Computed values

* bare AlN(10-10), band of the symmetric C-H stretch of CH3 bonded to Si (2 modes per cell) at the reacting site after the step SiMe3(NMe2) → SiMe3* + NMe2*, computational cell 0.9 nm² in area: DFT-PBEsol (remark: not checked against measurements; the product may have lower forms; rough, from few k-points) infrared intensity (per cell, summed over both in-plane directions) 32 km/mol
* α-cristobalite SiO2(101) surface with 4.9 single silanol groups per nm², band of the torsion of CH3 bonded to N (3 modes per cell) at the reacting site before the step O-Hf(C5H5)(NMe2)2* → O-HfH(C5H5)(NMe2)* + MeN=CH2 (earlier: HfCp(NMe2)3 binds at O-H and loses NMe2 as HNMe2), computational cell 1.6 nm² in area: r2SCAN+rVV10 (remark: not checked against measurements; less sure, as it couples to atoms that were held) infrared intensity (per cell, field normal to the surface) 6.6 km/mol
* H-covered 3C-SiC(001)-2×1, band of the bend of SiH bonded to two C and Si (the lower in wavenumber of 2 such; one mode per cell) at the reacting site after the step CH3(g) + H* → CH4(g) (at a surface Si atom), 1.5 nm² cell: rev-vdW-DF2 (remark: not checked against measurements; the product may have lower forms; less sure, as it couples to atoms that were held) infrared intensity (per cell, field normal to the surface) 0.3 km/mol
* H-covered Ge(111), band of the antisymmetric As-H stretch of AsH2 bonded to Ge (one mode per cell) at the reacting site after the step AsH3(g) + H* → AsH2* + H2(g) (at a surface Ge atom), 1.2 nm² cell: DFT-PBEsol (remark: not checked against measurements; the product may have lower forms) infrared intensity (per cell, field normal to the surface) 0.0 km/mol
* GaN(0001), with three Cl for every four top Ga atoms, band of the Ga-Cl stretch of Cl bonded to Ga (mixed with the motion of the slab's own bonds; 3 modes per cell), computational cell 1.0 nm² in area: rev-vdW-DF2 (remark: not checked against measurements; the slab has an unscreened polarization field; less sure, as it couples to atoms that were held) infrared intensity (per cell, field normal to the surface) 39 km/mol
* hydrogen-terminated silicon (110) with one hydrogen atom on every surface atom, band of the Mo-Cl stretch of Cl bonded to Mo (mixed with the motion of the slab's own bonds; one mode per cell) at the reacting site after the step Si-H* + MoO2Cl2 → Si-MoO2Cl* + HCl, computational cell 1.3 nm² in area: DFT-PBEsol (remark: not checked against measurements; a dipole slope is far from the other methods'; the product may have lower forms; rough, from few k-points) infrared intensity (per cell, summed over both in-plane directions) 1.6 km/mol
* (0001)-oriented α-Al2O3 with a hydroxylated surface (15.3 bridging OH sites/nm²), band of the O-H stretch of OH bonded to two Al (the lower in wavenumber of 2 such; one mode per cell) at the reacting site before the step O-H* + O-HfCl3* → (O)2HfCl2* + HCl (earlier: HfCl4 binds at O-H and loses Cl as HCl), computational cell 1.4 nm² in area: r2SCAN+rVV10 (remark: not checked against measurements) infrared intensity (per cell, field normal to the surface) 11 km/mol
* aminated monoclinic HfO2(001), with 3.8 bridging NH2 and 3.8 bridging OH per nm², band of the bend of OH bonded to two Hf (the higher in wavenumber of 2 such; 4 modes per cell), computational cell 1.1 nm² in area: r2SCAN+rVV10 (remark: not checked against measurements) infrared intensity (per cell, field normal to the surface) 2.0 km/mol
* β-Si3N4(0001) with 6.0 Cl and 6.0 NH per nm², band of the antisymmetric Si-N stretch of NH bonded to two Si (mixed with the bend of NH bonded to two Si; motion of the slab's own bonds; 9 modes per cell), 1.5 nm² cell: r2SCAN+rVV10 (remark: not checked against measurements) infrared intensity (per cell, field normal to the surface) 12 km/mol
* pristine Ru(0001), band of the twist of CH2 bonded to C and S (mixed with the rock of CH3 bonded to C; one mode per cell) at the reacting site after the step EtSH → SEt* + H* (EtSH dissociates at a bond to H), computational cell 1.0 nm² in area: DFT-PBEsol (remark: not checked against measurements; the product may have lower forms) infrared intensity (per cell, field normal to the surface) 0.0 km/mol
* hydroxylated monoclinic ZrO2(-111) with terminal OH, bridging OH and H2O densities of 2.3, 2.3 and 2.3 nm⁻² respectively, band of the rock of OH2 bonded to Zr (mixed with the wag of OH2 bonded to Zr; bend of OH bonded to two Zr; one mode per cell), computational cell 1.3 nm² in area: r2SCAN+rVV10 (remark: not checked against measurements) infrared intensity (per cell, field normal to the surface) 76 km/mol
* fluorinated rutile SnO2(110), with 4.7 terminal F and 4.7 bridging F per nm², band of the Sn-F stretch of F bonded to Sn (6 modes per cell), computational cell 1.3 nm² in area: rev-vdW-DF2 (remark: not checked against measurements) infrared intensity (per cell, field normal to the surface) 120 km/mol